First-principles data

ZnScInO4 (Imma) | r2SCAN | dE_g/dP 32.2 meV/GPa | calculated volume deformation potential of the band gap aV -5.16 eV | calculated direct-gap volume deformation potential aV -4.72 eV | B 160 GPa